First-principles data

With r2SCAN ΔSCF on r2SCAN+rVV10 geometries, we obtain for a surface Pt atom (bonded to 9 Pt, and to C of the adsorbate; 0.2 Å above the adsorbate-free surface's top heavy atom; one of 2 alike) beside intact adsorbed aniline on bare (111)-oriented platinum surface (adsorbed at an areal density of 0.94/nm²) (remark: its lab check passed, but had no case like this) a core-level Pt 4f7/2 binding energy (from the Fermi level, calibrated to one measured line) of 71.32 eV, a core-level Pt 4f7/2 binding-energy shift (relative to the substrate's own line) of 0.26 eV, an initial-state part of the Pt 4f7/2 shift (relative to the substrate's own line) of -0.12 eV and a final-state (screening) part of the Pt 4f7/2 shift (relative to the substrate's own line) of 0.38 eV.